First-principles data

Compound & Symmetry & System & Method & Remark & Calculated energy gap [eV] \\
\hline
BiSe$_{2}$ & P$\bar{1}$ & - & r2SCANh & - & 1.22 \\
Zr$_{3}$Hf$_{3}$GeSi$_{2}$ & P$\bar{6}$2m & - & MS-B86bl & - & 0.00 \\
Cu2SiSeTe2 & Cmc21 & (100) surface, 12.2 Å film & LAK & - & 0.82 \\
Ba2As5P & Cm & - & mBEEF & - & 0.95 \\
Cd5S2Se3 & I-4m2 & (100) surface, 8.5 Å film & HSE06 & - & 2.29 \\
BeZn$_{4}$S$_{5}$ & I$\bar{4}$m2 & - & HSE06 & - & 3.85 \\
TaV$_{2}$Ge$_{6}$ (001) surface & C222 & film thickness 6.6 Å & HSE06 & - & 0.00 \\
Sb$_{6}$S$_{4}$Te$_{5}$ & C2/m & two-dimensional structure, N = 2 layers & r²SCAN & - & 0.69 \\
CoPdNi2 & P-6m2 & (11-20) surface, 3.8 Å film & HSE06 & - & 0.00 \\
ordered KInAs$_{0.25}$P$_{0.75}$ & P1 & - & PBEsol & doubtful: it relaxed to a cell whose proportions differ from the given one's by over 8% & 0.59 \\
Sr$_{3}$AsBi (100) surface & Pmmn & film thickness 7.2 Å & sX-LDA & doubtful: the gap is so narrow that the bands may be crossed or inverted & 0.11 \\
Mo$_{3}$S$_{2}$Se$_{3}$Te & Cm & - & SG4 & - & 0.76 \\
PdCd & P4/mmm & (110) surface, 6.4 Å film & mBEEF & - & 0.00 \\
Ta$_{3}$Mo (010) surface & Immm & film thickness 4.6 Å & HSE06 & - & 0.00 \\
Hf$_{3}$TaS$_{2}$Te$_{3}$Se$_{3}$ & Pm & - & HSE06+D3(BJ) & - & 0.00 \\
ordered CuTe$_{0.5}$Se$_{1.5}$ (010) surface & Cc & film thickness 11.4 Å & HSE12 & - & 1.09 \\
Sr2ScBiO6 & R-3 & - & RS-DDH & - & 4.05 \\
MgSc5Pt4 & P4/mmm & - & HSE06 & - & 0.00 \\
YRhPO (100) surface & P4/nmm & film thickness 3.9 Å & r²SCAN & - & 0.00 \\
CrGaSe$_{3}$ & P2$_{1}$/m & two-dimensional structure, N = 2 layers & PBEsol+DMFT & - & 0.98 \\
Zr$_{2}$PtNi & Pmn2$_{1}$ & - & HSE06 & - & 0.00 \\
MgMnSi (100) surface & P4/nmm & film thickness 5.7 Å & HSEsol & - & 0.00 \\
V$_{3}$N$_{2}$ (0001) surface & R$\bar{3}$c & film thickness 4.7 Å & HSE06 & - & 0.00 \\
ordered CdS$_{0.8}$Se$_{0.2}$ & I$\bar{4}$ & - & revM11 & - & 6.40 \\